First-principles data

r²SCAN+U predicts that triclinic CoP2O7 (#2) has a nearest-neighbour bond length d(P–O) of 1.51 angstrom and a nearest-neighbour bond length d(Co–O) of 1.83 angstrom. r²SCAN+U gives K2NiPt3O6 (R-3m) a nearest-neighbour bond length d(Pt–O) of 2.01 angstrom, a nearest-neighbour bond length d(Ni–O) of 2.08 angstrom and a nearest-neighbour bond length d(K–O) of 2.68 angstrom. DFT-r2SCAN gives orthorhombic Ba7Tl3O2 (barium thallium oxide) (#65) a nearest-neighbour bond length d(Ba–O) of 2.68 angstrom, a closest Tl–Tl contact distance of 3.63 angstrom and a nearest-neighbour bond length d(Ba–Tl) of 3.65 angstrom. DFT-r2SCAN predicts that orthorhombic intermetallic Y6IrAg5 (#65) has a nearest-neighbour bond length d(Y–Ir) of 2.99 angstrom and a nearest-neighbour bond length d(Y–Ag) of 3.04 angstrom. DFT-r2SCAN gives CaRhP (I41md) a nearest-neighbour bond length d(Rh–P) of 2.27 angstrom and a nearest-neighbour bond length d(Ca–Rh) of 3.01 angstrom. DFT-r2SCAN gives monoclinic intermetallic Ag5Au12Ga2 (#12) a nearest-neighbour bond length d(Au–Ga) of 2.58 angstrom and a nearest-neighbour bond length d(Ag–Au) of 2.80 angstrom. DFT-r2SCAN gives NaCr3Se3 (P63/m) a nearest-neighbour bond length d(Cr–Se) of 2.54 angstrom and a nearest-neighbour bond length d(Na–Se) of 3.28 angstrom. DFT-r2SCAN predicts that cubic intermetallic Ca4MgPt (#216) has a nearest-neighbour bond length d(Ca–Pt) of 2.92 angstrom, a closest Mg–Mg contact distance of 3.14 angstrom and a nearest-neighbour bond length d(Ca–Mg) of 3.53 angstrom. DFT-r2SCAN predicts that cubic Sr2TiSnO6 (strontium titanium tin oxide) (#225) has a nearest-neighbour bond length d(Ti–O) of 1.95 angstrom, a nearest-neighbour bond length d(Sn–O) of 2.04 angstrom and a nearest-neighbour bond length d(Sr–O) of 2.82 angstrom. DFT-r2SCAN predicts that monoclinic NbCrSi4 (niobium chromium silicide) (#12) has a nearest-neighbour bond length d(Cr–Si) of 2.52 angstrom, a closest Si–Si contact distance of 2.53 angstrom and a nearest-neighbour bond length d(Nb–Si) of 2.65 angstrom. DFT-r2SCAN predicts that ZrNiCuZn (F-43m) has a nearest-neighbour bond length d(Ni–Zn) of 2.65 angstrom, a nearest-neighbour bond length d(Zr–Cu) of 2.65 angstrom and a nearest-neighbour bond length d(Zr–Ni) of 2.65 angstrom. r²SCAN+rVV10 gives trigonal BiTeBr (#156) a nearest-neighbour bond length d(Bi–Te) of 3.02 angstrom and a nearest-neighbour bond length d(Bi–Br) of 3.10 angstrom. DFT-r2SCAN predicts that MoGe (P213) has a nearest-neighbour bond length d(Mo–Ge) of 2.49 angstrom. DFT-r2SCAN gives tetragonal intermetallic Sc2Ni4ZnGa3 (#115) a nearest-neighbour bond length d(Ni–Ga) of 2.32 angstrom, a nearest-neighbour bond length d(Ni–Zn) of 2.46 angstrom and a nearest-neighbour bond length d(Sc–Ni) of 2.77 angstrom. DFT-r2SCAN predicts that ScMg4 (I4/mmm) has a closest Mg–Mg contact distance of 3.09 angstrom and a nearest-neighbour bond length d(Sc–Mg) of 3.18 angstrom. r²SCAN+rVV10 predicts that C9H10ClNO3S (P-1) has a nearest-neighbour bond length d(H–N) of 1.02 angstrom, a nearest-neighbour bond length d(C–H) of 1.08 angstrom, a nearest-neighbour bond length d(C–O) of 1.22 angstrom, a closest C–C contact distance of 1.38 angstrom, a nearest-neighbour bond length d(O–S) of 1.43 angstrom and a nearest-neighbour bond length d(C–Cl) of 1.79 angstrom.